am-InGaZnO₄, In atom (bonded to 5 O; to 6 O without the defect; 2.54 Å from the defect) at an O vacancy (charge 0; the missing O was bonded to 1 In, 1 Ga and 1 Zn; nearest metals Zn at 1.7 Å, Ga at 1.7 Å, In at 2.5 Å, Ga at 2.6 Å and In at 2.9 Å) / HSE06 on r2SCAN geometries (remark: such values missed their lab check, which had only other elements; a learned potential made the glass; includes a lasting rearrangement of the glass) / ¹¹⁵In nuclear quadrupole coupling constant (C_Q) 228 MHz